An O atom (neighbours Ga at 1.85 Å (which has 4 O), In at 2.06 Å (5 O), In at 2.26 Å (5 O); 3.21 Å from the defect) at an O vacancy (charge 0; the missing O was bonded to 3 In and 1 Zn; nearest metals Zn at 1.7 Å, In at 1.8 Å, In at 2.6 Å, In at 3.1 Å and In at 3.3 Å) in melt-quenched amorphous InGaZnO4 (quench rate 3 K/ps) (convolved with a 1 eV broadening function, energies calibrated on the observed peak of ZnO) was studied in r2SCAN with half a core hole (remark: such values missed their lab check; a learned potential made the glass), where its O K-edge absorption threshold (taken at a cross-section of 0.25 Mb) equals 531.18 eV, its O K-edge XAS centroid (528–548 eV) equals 538.42 eV and its energy position E_max of the only O K-edge XAS maximum equals 537.4 eV.